First-principles data

Mg2Ir in Cmcm, Ir-193 Moessbauer spectrometry by r²SCAN => isomer shift against Ir metal (Ir) 0.06 mm/s